We ran rev-vdW-DF2 on the band of the Hf-Cl stretch of Cl bonded to Hf (one mode per cell) at the reacting site after the step O-HfCl3* + H2O → O-HfCl2(OH)* + HCl (earlier: HfCl4 binds at O-H and loses Cl as HCl) on OH-terminated α-cristobalite SiO₂(101) with 4.9 single Si-OH groups per nm² (1.6 nm² supercell) (remark: not checked against measurements; the product may have lower forms; less sure, as it couples to atoms that were held) and found that its integrated IR absorption intensity per cell, polarised along the surface normal is 29 km/mol.